First-principles data

At the GGA-PBEsol level, ordered Sn0.5Si0.5O2 (C2, monoclinic) shows an effective mass of electrons of 0.62 m_e.

According to LDA, ordered Si0.875Ge0.125 (P-43m, cubic) has a compression modulus of 94 GPa.

At the GGA-PBEsol level, Hf2SnSiO8 (I-4m2, tetragonal) (remark: doubtful: the cell and its end members may not have kept one structure) shows a mixing energy relative to HfSiO4 and HfSnO4 in the I41/amd structure of 34.87 meV per atom.

At the MACE-MPA-0 (machine-learned potential) level, Fe substituting for Ir in ThIr3B2 (P6/mmm) (1 in 18) shows a ΔE_sub of 0.71 eV.